Relaxed structures from a DFT study of P on C's site at the C core of the 90° Shockley partial in SiC (F-43m)

They can include metastable forms and reference structures, such as a clean host or a free molecule. Learned potentials proposed many of the starting structures, and made any amorphous part.

The defect in the dipole's cell (C287PSi288, charge -1), relaxed in r2SCAN:
576
Lattice="15.0888 -15.1411 0.0158 16.9147 15.1411 -0.0209 0 0 12.3218" pbc="T T T"
Si 17.46 -12.283 0.012
C 12.053 -10.415 0.011
Si 13.837 -9.776 0.01
C 8.442 -7.876 0.018
C 13.82 -7.885 0.007
Si 15.604 -7.253 0.006
C 15.639 -5.368 0.005
C 20.925 -5.378 0.004
Si 22.698 -4.786 0.021
Si 6.603 -4.692 0.011
Si 17.421 -4.734 0.004
C 22.756 -2.889 0.019
C 27.855 -2.922 0.014
C 6.527 -2.801 0.007
C 17.525 -2.848 0.002
Si 2.879 -2.194 0.012
Si 14.03 -2.202 0.002
C 2.619 -0.307 0.033
C 14.29 -0.318 0.003
Si 0.818 0.322 0.006
Si 6.054 0.362 0.016
C 16.28 2.21 -0.003
C 27.265 2.152 0.011
Si 18.077 2.844 -0.005
Si 29.05 2.834 -0.003
Si 12.829 2.891 -0.001
C 18.157 4.737 0
C 23.544 4.699 0.032
C 12.87 4.76 0.004
Si 25.35 5.344 0.008
Si 14.634 5.371 0.001
Si 19.949 5.359 0.004
C 9.341 7.239 -0.003
C 14.64 7.252 0.005
C 19.969 7.258 0.002
Si 11.109 7.838 0.021
Si 16.405 7.885 -0.001
Si 21.757 7.894 0.007
C 16.367 9.774 -0.004
C 21.733 9.795 -0.004
Si 12.835 10.346 0.008
Si 18.132 10.409 -0.007
C 18.034 12.299 -0.014
Si 14.485 12.899 -0.012
Si 10.916 0.492 0.138
Si 23.526 2.784 0.079
C 11.09 9.702 0.053
Si 24.533 -2.316 0.171
C 25.125 -0.485 0.699
Si 8.818 0.501 1.165
C 9.409 -2.734 1.449
C 26.642 -0.499 1.357
C 14.738 -10.406 1.549
C 20.031 -10.366 1.53
Si 16.506 -9.768 1.548
C 11.128 -7.886 1.547
C 16.489 -7.885 1.545
C 21.775 -7.881 1.537
Si 12.928 -7.251 1.549
Si 23.546 -7.295 1.549
Si 18.258 -7.248 1.543
C 12.963 -5.355 1.547
C 18.288 -5.369 1.542
C 7.55 -5.294 1.548
Si 20.059 -4.75 1.545
Si 9.369 -4.66 1.51
Si 14.767 -4.73 1.545
C 20.144 -2.867 1.537
C 14.873 -2.841 1.548
Si 11.338 -2.154 1.525
Si 16.684 -2.205 1.542
C 22.17 -0.378 1.489
C 16.921 -0.319 1.531
Si 18.731 0.315 1.508
Si 30.197 0.312 1.524
C 3.261 2.23 1.534
C 13.65 2.216 1.54
C 18.956 2.204 1.53
C 8.45 2.317 1.466
Si 15.428 2.846 1.54
Si 20.782 2.816 1.537
Si 4.984 2.905 1.516
Si 10.204 2.941 1.524
C 15.499 4.736 1.541
C 20.846 4.719 1.544
C 26.243 4.67 1.54
C 10.222 4.792 1.537
Si 6.697 5.402 1.507
Si 11.995 5.372 1.544
Si 17.278 5.367 1.54
C 17.294 7.261 1.54
Si 13.754 7.865 1.547
Si 19.074 7.893 1.54
C 19.043 9.79 1.536
Si 15.47 10.39 1.539
Si 20.824 10.434 1.535
C 15.379 12.277 1.528
Si 17.118 12.929 1.527
C 16.901 14.821 1.524
C 13.055 -12.936 1.55
Si 14.818 -12.292 1.552
Si 11.131 -9.798 1.553
Si 7.544 -7.224 1.559
C 23.543 -5.443 1.557
Si 25.293 -4.843 1.624
C 3.827 -2.81 1.556
Si 21.914 -2.268 1.553
Si 26.982 -2.341 1.568
Si 5.614 -2.143 1.569
C 5.338 -0.255 1.613
C 11.757 -0.301 1.589
Si 3.485 0.345 1.565
Si 13.502 0.323 1.56
Si 26.267 2.739 1.562
Si 22.649 5.344 1.57
C 11.994 7.236 1.557
C 22.666 7.262 1.55
C 13.72 9.745 1.55
C 25.271 -2.994 1.712
C 24.375 2.119 1.66
Si 23.907 0.248 1.897
C 9.094 -0.278 2.893
Si 8.603 -2.106 3.021
C 29.298 -0.338 3.02
Si 21.325 0.275 3.021
Si 27.433 0.267 2.978
Si 7.581 2.946 3.014
C 7.581 4.802 3.041
C 15.717 -12.926 3.091
Si 17.467 -12.284 3.094
C 12.05 -10.421 3.089
C 17.395 -10.402 3.087
Si 13.834 -9.778 3.088
Si 19.149 -9.758 3.081
C 8.441 -7.879 3.096
C 13.821 -7.888 3.086
C 19.13 -7.887 3.082
Si 15.605 -7.254 3.085
Si 20.892 -7.272 3.079
Si 10.237 -7.226 3.084
C 15.641 -5.368 3.084
C 20.901 -5.414 3.084
C 10.256 -5.303 3.071
Si 22.664 -4.845 3.09
Si 12.08 -4.705 3.086
Si 17.425 -4.732 3.082
Si 6.655 -4.633 3.094
C 22.674 -3.017 3.086
C 27.86 -2.912 3.109
C 12.162 -2.808 3.096
C 17.53 -2.849 3.079
C 6.646 -2.667 3.092
Si 2.873 -2.196 3.09
Si 14.021 -2.194 3.091
Si 19.314 -2.221 3.076
C 2.629 -0.306 3.09
C 14.293 -0.313 3.112
C 19.539 -0.333 3.055
Si 0.832 0.324 3.076
Si 10.87 0.345 3.09
Si 16.094 0.32 3.088
C 11.018 2.236 3.059
C 16.285 2.211 3.078
C 21.655 2.163 3.095
C 27.247 2.165 3.068
C 5.823 2.352 3.068
Si 12.795 2.848 3.075
Si 18.082 2.844 3.073
Si 29.036 2.825 3.064
C 12.852 4.73 3.082
C 18.161 4.739 3.078
C 23.544 4.693 3.127
Si 25.349 5.337 3.086
Si 9.345 5.396 3.072
Si 14.624 5.357 3.081
Si 19.955 5.365 3.082
C 14.634 7.241 3.085
C 9.34 7.251 3.08
C 19.978 7.271 3.08
Si 11.11 7.84 3.1
Si 16.401 7.879 3.081
Si 21.77 7.913 3.084
C 11.095 9.696 3.126
C 16.365 9.769 3.078
C 21.763 9.835 3.076
Si 12.834 10.349 3.096
Si 18.129 10.406 3.075
C 18.031 12.296 3.067
Si 14.476 12.913 3.061
Si 6.018 0.501 3.216
Si 23.522 2.775 3.185
Si 24.353 -2.348 3.262
C 23.839 -0.512 3.732
Si 8.11 0.509 4.25
C 22.298 -0.499 4.405
C 26.748 -0.382 4.547
C 8.439 2.32 4.549
C 13.04 -12.939 4.625
Si 14.811 -12.297 4.63
C 14.734 -10.41 4.629
C 20.029 -10.363 4.63
Si 11.149 -9.775 4.63
Si 16.503 -9.771 4.627
C 11.138 -7.873 4.623
C 16.486 -7.888 4.626
C 21.777 -7.88 4.62
Si 18.254 -7.252 4.622
Si 23.546 -7.286 4.635
Si 7.544 -7.224 4.637
Si 12.933 -7.246 4.624
C 12.968 -5.355 4.622
C 18.283 -5.375 4.623
C 23.544 -5.429 4.642
C 7.55 -5.297 4.633
Si 20.053 -4.763 4.621
Si 9.366 -4.662 4.622
Si 14.771 -4.73 4.624
C 20.13 -2.89 4.619
C 3.81 -2.829 4.625
C 14.882 -2.845 4.623
C 9.402 -2.735 4.619
Si 21.895 -2.327 4.607
Si 26.966 -2.276 4.631
Si 16.69 -2.204 4.619
Si 5.579 -2.144 4.629
C 16.933 -0.32 4.62
Si 3.423 0.336 4.649
Si 13.436 0.335 4.646
Si 18.728 0.318 4.6
Si 30.164 0.31 4.578
C 3.255 2.23 4.623
C 13.639 2.219 4.62
C 18.947 2.209 4.615
Si 15.425 2.843 4.617
Si 20.766 2.829 4.617
Si 26.339 2.817 4.635
Si 4.98 2.91 4.62
Si 10.198 2.896 4.597
C 15.497 4.734 4.621
C 20.84 4.729 4.625
C 26.279 4.717 4.621
C 10.218 4.764 4.607
Si 6.699 5.4 4.593
Si 11.989 5.361 4.623
Si 17.278 5.365 4.619
Si 22.641 5.359 4.642
C 11.992 7.228 4.633
C 17.292 7.258 4.62
C 22.663 7.271 4.628
Si 13.753 7.859 4.626
Si 19.072 7.888 4.62
C 13.722 9.736 4.628
C 19.04 9.783 4.615
Si 15.469 10.392 4.617
Si 20.818 10.425 4.615
C 15.376 12.284 4.606
Si 17.117 12.931 4.605
C 16.896 14.824 4.589
Si 25.301 -4.833 4.677
C 25.281 -2.977 4.731
Si 11.296 -2.156 4.652
C 5.166 -0.281 4.683
C 11.574 -0.271 4.694
C 24.556 2.15 4.733
Si 25.001 0.266 4.924
C 7.826 -0.283 5.96
Si 21.481 0.269 6.034
Si 19.322 -2.218 6.149
Si 8.325 -2.137 6.094
C 19.621 -0.336 6.099
C 29.364 -0.34 6.13
Si 16.085 0.322 6.148
Si 27.571 0.266 6.085
C 21.686 2.168 6.132
C 5.874 2.257 6.145
Si 7.59 2.932 6.102
C 7.579 4.788 6.127
Si 9.346 5.381 6.146
C 18.034 12.299 6.149
Si 14.477 12.905 6.144
C 15.709 -12.927 6.173
Si 17.459 -12.283 6.173
C 12.054 -10.414 6.171
C 17.394 -10.398 6.168
Si 13.836 -9.775 6.17
Si 19.147 -9.741 6.162
C 8.443 -7.874 6.177
C 13.821 -7.884 6.167
C 19.134 -7.869 6.163
Si 15.605 -7.252 6.166
Si 20.902 -7.255 6.16
Si 10.241 -7.236 6.164
C 15.64 -5.367 6.165
C 20.923 -5.38 6.166
C 10.271 -5.327 6.151
Si 22.694 -4.791 6.178
Si 6.603 -4.692 6.172
Si 12.09 -4.714 6.162
Si 17.424 -4.732 6.163
C 22.75 -2.901 6.18
C 27.851 -2.922 6.166
C 6.527 -2.801 6.168
C 12.193 -2.826 6.16
C 17.531 -2.846 6.161
Si 2.879 -2.194 6.174
Si 14.03 -2.201 6.162
C 2.618 -0.307 6.195
C 14.29 -0.317 6.162
Si 0.816 0.323 6.169
Si 6.054 0.362 6.178
C 16.28 2.211 6.158
C 27.267 2.16 6.165
C 11.073 2.341 6.153
Si 18.078 2.845 6.154
Si 23.53 2.798 6.195
Si 29.046 2.834 6.155
Si 12.828 2.891 6.16
C 18.157 4.737 6.161
C 23.546 4.707 6.179
C 12.87 4.76 6.165
Si 25.351 5.346 6.162
Si 14.634 5.372 6.163
Si 19.95 5.36 6.164
C 9.341 7.237 6.155
C 14.64 7.252 6.167
C 19.969 7.258 6.163
Si 11.109 7.836 6.173
Si 16.404 7.885 6.161
Si 21.757 7.895 6.167
C 11.089 9.698 6.195
C 16.367 9.774 6.158
C 21.733 9.795 6.158
Si 12.833 10.346 6.164
Si 18.132 10.409 6.155
Si 24.517 -2.333 6.312
Si 10.916 0.493 6.299
C 25.067 -0.509 6.728
Si 8.818 0.501 7.326
C 26.587 -0.499 7.478
C 9.409 -2.734 7.61
C 22.153 -0.371 7.645
Si 18.733 0.315 7.649
C 8.45 2.317 7.626
C 13.051 -12.935 7.709
Si 14.815 -12.293 7.712
C 14.737 -10.407 7.71
C 20.03 -10.368 7.691
Si 11.133 -9.795 7.711
Si 16.505 -9.769 7.708
C 11.129 -7.884 7.708
C 16.488 -7.886 7.706
C 21.773 -7.885 7.697
Si 12.928 -7.25 7.709
Si 23.543 -7.304 7.708
Si 7.545 -7.224 7.719
Si 18.256 -7.249 7.703
C 23.539 -5.453 7.716
C 12.963 -5.354 7.708
C 18.286 -5.37 7.703
C 7.55 -5.294 7.709
Si 20.056 -4.754 7.704
Si 9.369 -4.659 7.67
Si 14.768 -4.729 7.705
C 20.143 -2.868 7.699
C 3.827 -2.811 7.717
C 14.873 -2.841 7.707
Si 21.911 -2.275 7.702
Si 26.975 -2.335 7.709
Si 11.339 -2.153 7.686
Si 16.684 -2.205 7.698
Si 5.614 -2.143 7.73
C 16.923 -0.319 7.682
Si 3.485 0.344 7.726
Si 13.503 0.324 7.72
Si 30.177 0.313 7.675
C 3.261 2.229 7.695
C 13.651 2.217 7.701
C 18.96 2.203 7.687
Si 15.429 2.846 7.7
Si 20.786 2.815 7.687
Si 26.275 2.751 7.703
Si 4.984 2.904 7.678
Si 10.204 2.941 7.685
C 15.5 4.736 7.703
C 20.849 4.717 7.703
C 26.246 4.678 7.698
C 10.222 4.792 7.698
Si 22.652 5.341 7.726
Si 6.696 5.399 7.667
Si 11.994 5.372 7.704
Si 17.278 5.367 7.701
C 11.992 7.237 7.715
C 17.294 7.26 7.702
C 22.668 7.259 7.71
Si 13.752 7.867 7.707
Si 19.074 7.892 7.702
C 13.716 9.747 7.71
C 19.044 9.79 7.698
Si 15.467 10.392 7.698
Si 20.824 10.433 7.697
C 15.373 12.28 7.687
Si 17.113 12.93 7.686
C 16.889 14.821 7.682
Si 25.3 -4.878 7.765
C 25.282 -3.036 7.832
C 5.339 -0.256 7.774
C 11.758 -0.3 7.75
Si 23.898 0.343 7.829
C 24.379 2.164 7.779
C 9.094 -0.278 9.054
Si 27.403 0.272 9.136
C 17.393 -10.404 9.248
Si 13.834 -9.779 9.249
Si 19.147 -9.761 9.242
C 13.821 -7.889 9.247
C 19.126 -7.891 9.243
Si 15.603 -7.255 9.246
Si 20.887 -7.28 9.24
Si 10.238 -7.224 9.245
C 15.639 -5.369 9.244
C 20.891 -5.424 9.245
C 10.257 -5.302 9.232
Si 12.08 -4.704 9.247
Si 17.421 -4.735 9.242
C 22.658 -3.035 9.248
C 17.524 -2.851 9.239
Si 19.303 -2.225 9.233
Si 8.604 -2.106 9.182
C 2.626 -0.306 9.249
C 19.511 -0.335 9.207
C 29.279 -0.336 9.176
Si 0.828 0.324 9.232
Si 16.097 0.319 9.245
Si 21.269 0.291 9.157
C 11.018 2.236 9.22
C 16.287 2.21 9.238
C 27.236 2.17 9.225
C 5.823 2.351 9.229
Si 12.795 2.848 9.236
Si 18.084 2.842 9.232
Si 29.034 2.825 9.221
Si 7.58 2.945 9.175
C 12.851 4.732 9.243
C 18.163 4.737 9.238
C 7.58 4.8 9.202
Si 25.353 5.341 9.245
Si 9.344 5.393 9.233
Si 14.624 5.358 9.242
Si 19.957 5.362 9.243
C 9.339 7.248 9.242
C 14.632 7.243 9.245
C 19.979 7.268 9.241
Si 16.4 7.88 9.241
Si 21.772 7.909 9.245
C 16.363 9.77 9.238
C 21.764 9.832 9.237
Si 18.128 10.406 9.235
C 18.029 12.296 9.226
Si 14.47 12.915 9.218
C 15.714 -12.927 9.251
Si 17.465 -12.285 9.254
C 12.05 -10.42 9.25
C 8.442 -7.878 9.257
Si 22.652 -4.869 9.251
Si 6.655 -4.635 9.255
C 27.849 -2.902 9.264
C 12.162 -2.808 9.256
C 6.646 -2.668 9.253
Si 2.871 -2.197 9.25
Si 14.022 -2.194 9.25
C 14.296 -0.314 9.271
Si 10.87 0.345 9.251
C 21.654 2.161 9.256
Si 23.527 2.774 9.34
C 23.549 4.689 9.289
Si 11.111 7.834 9.261
C 11.093 9.69 9.286
Si 12.83 10.352 9.254
Si 24.397 -2.529 9.377
Si 6.018 0.501 9.377
P 23.805 -0.451 9.946
Si 8.11 0.508 10.411
C 22.119 -0.499 10.623
C 26.777 -0.378 10.745
Si 30.165 0.309 10.732
C 8.439 2.32 10.71
C 16.896 14.824 10.745
C 13.036 -12.94 10.785
Si 14.81 -12.299 10.79
C 14.733 -10.411 10.79
C 20.029 -10.364 10.791
Si 11.155 -9.767 10.791
Si 16.502 -9.773 10.788
C 11.141 -7.868 10.785
C 16.483 -7.89 10.787
C 21.776 -7.882 10.781
Si 18.251 -7.256 10.784
Si 23.545 -7.291 10.798
Si 7.544 -7.226 10.799
Si 12.935 -7.244 10.786
C 12.969 -5.354 10.783
C 18.276 -5.38 10.785
C 23.544 -5.433 10.804
C 7.55 -5.298 10.794
Si 20.043 -4.773 10.784
Si 9.366 -4.662 10.783
Si 14.77 -4.73 10.785
C 20.11 -2.902 10.782
C 3.809 -2.829 10.785
C 14.88 -2.846 10.784
C 9.402 -2.735 10.78
Si 21.866 -2.358 10.781
Si 26.973 -2.279 10.802
Si 11.297 -2.156 10.813
Si 16.687 -2.206 10.78
Si 5.579 -2.144 10.79
C 5.165 -0.282 10.843
C 16.929 -0.322 10.782
Si 3.422 0.336 10.808
Si 13.438 0.335 10.806
Si 18.717 0.317 10.766
C 3.254 2.229 10.784
C 13.64 2.219 10.781
C 18.948 2.207 10.777
Si 15.426 2.842 10.777
Si 20.765 2.829 10.783
Si 26.356 2.847 10.799
Si 4.98 2.91 10.781
Si 10.198 2.896 10.759
C 15.498 4.733 10.781
C 20.842 4.726 10.787
C 26.286 4.733 10.784
C 10.217 4.764 10.769
Si 6.698 5.398 10.754
Si 11.988 5.362 10.786
Si 17.278 5.364 10.779
Si 22.644 5.35 10.809
C 11.99 7.23 10.799
C 17.292 7.257 10.78
C 22.665 7.265 10.79
Si 13.752 7.861 10.787
Si 19.072 7.887 10.78
C 13.719 9.739 10.788
C 19.04 9.782 10.775
Si 15.467 10.392 10.777
Si 20.818 10.424 10.775
C 15.373 12.284 10.764
Si 17.116 12.931 10.764
Si 25.31 -4.857 10.854
C 25.297 -3.001 10.906
C 11.575 -0.271 10.854
C 24.578 2.195 10.929
Si 25.156 0.395 11.341
C 7.826 -0.283 12.121
C 15.709 -12.927 12.333
C 17.394 -10.398 12.329
Si 19.147 -9.741 12.323
C 19.135 -7.869 12.324
Si 20.903 -7.254 12.322
Si 10.24 -7.236 12.326
C 10.27 -5.328 12.312
Si 12.09 -4.714 12.324
C 12.193 -2.827 12.322
Si 19.313 -2.22 12.319
Si 8.324 -2.137 12.255
C 19.594 -0.334 12.28
C 29.398 -0.346 12.298
Si 16.086 0.321 12.314
Si 21.426 0.276 12.255
Si 27.629 0.256 12.277
C 21.679 2.165 12.301
C 5.874 2.257 12.306
C 11.073 2.341 12.314
Si 7.59 2.932 12.263
C 7.579 4.789 12.288
Si 9.347 5.382 12.308
